ScTiIrZn (space group F-43m, cubic) by DFT (r2SCAN) → ε2 at 3 eV excluding the intraband (Drude) term 13, ε2 at 5 eV excluding the intraband (Drude) term 12